[HSE06-D3(BJ)//r2SCAN+rVV10] fluorinated α-Al2O3(0001), with 10.2 F per nm², reaction Al* + 3 F* + 2 Hacac(g) → Al vacancy + AlF(acac)2(g) + 2 HF(g) at a top Al atom (originally bonded to 3 F and 3 O), in a rebuilt form of the surface, 1.37 nm² cell (remark: r2SCAN+rVV10 missed its lab check on which materials etch; the starting site has a lower form; the surface has many rebuilt forms, and lower ones may exist): overall reaction energy, normalized per atom removed = 3.44 eV